Calculated properties

1. SnSi2Ge3 (Cm, monoclinic): hybrid DFT (HSE06) electron band mass 0.20 mₑ